DFT results

| compound | symmetry | system | functional | remark | dipole moment per step-edge period μ_step (positive for a work function decrease) [D] |
|---|---|---|---|---|---|
| Ir (iridium) | Fm-3m | densely packed step exposing a triangular microfacet (step B) on the (111) facet, non-reconstructed (221) vicinal slab, 1 ML step height, 7.8 Å terrace width | RPBE on rescaled PBEsol geometries | such dipoles came out smaller than the few measured ones | 0.193 |